Mg4Hf3ZrCu3AgIn4 (space group R3m) / BEEF-vdW (remark: doubtful: it includes the strain energy of another functional's geometry) / energy of mixing from Mg4Hf4Cu3AgIn4 and Mg4Zr4Cu3AgIn4 in the P-43m structure -1 meV/atom